| crystal | space group | system | theory | remark | result |
|---|---|---|---|---|---|
| amorphous InGaO_x (In/Ga = 3/1) | - | O atom (bonded to 2 In and 1 Ga at 1.86 to 2.14 Å), non-defective cell, melt-quench realization 8 | HSE06 on r²SCAN geometries | such values missed their lab check; a learned potential made the glass | ¹⁷O quadrupole coupling C_Q (eQV_zz/h) 5.33 MHz |
| amorphous In-Ga-Zn oxide (In:Ga:Zn = 4:1:1) | - | O atom (bonded to 4 In; 3.78 Å from the defect) at interstitial H (charge -1; as H on metal; nearest metals Zn at 1.7 Å, In at 1.9 Å, In at 3.1 Å, Zn at 3.2 Å and In at 3.2 Å) | HSE06 on r²SCAN geometries | such values missed their lab check; a learned potential made the glass; usually not the lowest form at this charge | ¹⁷O quadrupole coupling C_Q (eQV_zz/h) -3.45 MHz |
| amorphous GeSe<sub>2</sub> network | - | reaction Se-Se + HCl → Se-Cl + H-Se of one molecule with one Se-Se bond, at one 2.44 Å bond picked as typical, with the attacked Se bonded to 1 Ge and 1 Se, and the leaving Se to 1 Ge and 1 Se at an angle of 93° to the bond | transition-state theory on r²SCAN+rVV10 | not checked against measurements; a learned potential made the glass; other bonds change too; the gap nearly closes, so one determinant may be unreliable; no tunnelling or back reaction | common logarithm of the preexponential factor A in s⁻¹ (T = 25 °C, zero-point contribution included) 13.2; log10 of the first-order rate constant in s⁻¹ at 400 °C for a molecule adjacent to the bond -3.5; log₁₀ k<sub>eff</sub> (effective rate per bond in s⁻¹, equilibrium with 1 bar gas, 400 °C) -6.8; common logarithm of the preexponential factor A in s⁻¹ (T = 400 °C, zero-point contribution included) 12.4; log10 of the first-order rate constant in s⁻¹ at 900 °C for a molecule adjacent to the bond 3.1; log₁₀ k<sub>eff</sub> (effective rate per bond in s⁻¹, equilibrium with 1 bar gas, 900 °C) -1.5 |
| Si | Fd-3m | Ge on Si's site at the perfect screw dislocation, Burgers vector 1/2⟨110⟩, line along ⟨110⟩, core structure: glide set, reconstructed with a double period, one defect per 15.4 Å of line | r2SCAN meta-GGA | - | shortest interatomic distance from Ge in the bulk crystal (charge state 0) 2.39 Å; q_Löwdin(Ge), bulk, defect charge 0 -0.08 e; ΔV<sub>rel</sub> (bulk, q = 0) 2.2 Å³ |